Calculations on cubic Al12Mg16Y (I-43m, No. 217) with r2SCAN yield a real part of the relative permittivity at 633 nm of -34 and an ε″(633 nm) of 29.

With r2SCAN, we obtain for cubic Ca3Rh4Sn4 (I-43m, No. 217) a CIE L* of 74, a CIELAB red-green coordinate a* of -4, a CIELAB yellow-blue coordinate b* of 1 and a CIE 1976 a,b chroma of 4.

With r²SCAN shifted to the HSE06 gap, we obtain for double perovskite La2MgO6Rh a calculated absorption onset energy minus bandgap of 0.07 eV, a direct absorption onset at α = 10 μm⁻¹ of 1.59 eV, a direct absorption coefficient at 589 nm of 30 per μm and a limiting efficiency of a 0.5-micrometre-thick solar cell based on the direct absorption spectrum of 22.3 %.

With r2SCAN, we obtain for trigonal Ba3Ga2HfO8 (P-3m1, No. 164) a shortest Ga–O bond length of 1.77 angstrom, a shortest Hf–O bond length of 2.08 angstrom and a shortest Ba–O bond length of 2.40 angstrom.

With HSE06, we obtain for Cs2U3S8 (C2/m) a calculated energy band gap of 0.52 eV.

Calculations on tetragonal NbRh9Ta2 (P4/mmm, No. 123) with r2SCAN yield a ħω_p (intraband, unscreened) of 5.59 eV, an unscreened plasma energy (minimum over polarisation directions) of 5.51 eV, a lowest plasmon energy ħω_pl of 9.96 eV, a solar absorptance at zero transmittance of 38 %, a luminous transmittance of a 10 nm thick film of 10 % and a hyperbolic bandwidth of 0.00 eV.

Calculations on Tm3Ni6Si2 (Im-3m) with r2SCAN yield a plasma frequency of 1.45 eV, a square root of the mean-square Fermi velocity of 2.32 ×10⁵ m/s and an interconnect figure of merit ρλ of 57.5 ×10⁻¹⁶ Ω m².

Calculations on orthorhombic AlRh2Sc2 (Immm, No. 71) with r2SCAN yield a calculated energy band gap of 0.00 eV.

With r²SCAN+rVV10, we obtain for orthorhombic As4CuSn3 (Pmn21, No. 31) an EFG V_zz (Cu) of -1.54 ×10²¹ V/m², a quadrupole asymmetry parameter for copper of 0.40, a magnitude of C_Q(Cu) of 8.22 MHz and a highest zero-field quadrupole resonance frequency of the Cu nuclei of 4.22 MHz.

Calculations on orthorhombic Ge3La5N9 (Aea2, No. 41) with r2SCAN yield a mean net atomic charge of La from Bader analysis of 1.92 e, a mean net atomic charge of Ge from Bader analysis of 1.98 e and a mean net atomic charge of N from Bader analysis of -1.73 e.

With HSE06, we obtain for CsUO2(SeO3)Cl (P21/c) a calculated minimum direct energy gap of 4.10 eV, a calculated fundamental gap including spin–orbit effects of 3.85 eV and a calculated SOC-corrected minimum direct gap of 3.88 eV.

With r2SCAN, we obtain for hexagonal Co3GaZr2 (P63/mmc, No. 194) (remark: metallic, and in good metals electrons carry most of the heat) a ratio of bulk to shear moduli (K/G) of 1.99, a longitudinal speed of sound of 5.46 km s⁻¹, a shear-wave speed c_s of 2.99 km s⁻¹, a v_m of 3.34 km s⁻¹, a characteristic Debye temperature Θ of 406 K and a κ_L,min of 1.1 W m⁻¹ K⁻¹.